| compound | case | functional | remark | Ir 4f7/2 binding energy (referenced to the Fermi level, calibrated to one measured line) [eV] | EB(Ir 4f7/2) − EB(substrate Ir 4f7/2) [eV] | Ir 4f7/2 CLS in the initial-state approximation, relative to the substrate peak [eV] | final-state term of ΔEB(Ir 4f7/2) relative to the substrate peak [eV] |
|---|---|---|---|---|---|---|---|
| Ir(111), with a quarter layer of O in fcc hollows (2×2) | surface Ir atom (bonded to O and 9 Ir, and to Ti of the adsorbate; 1.2 Å below the adsorbate-free surface's top heavy atom; one of 2 alike) beside reacted TiI4 (split into I3Ti (on Ir and O) and I (on Ir)), coverage 0.98 per nm² | r²SCAN ΔSCF on r²SCAN+rVV10 geometries | its lab check passed, but had no case like this; other products may be lower | 60.63 | -0.18 | -0.31 | 0.13 |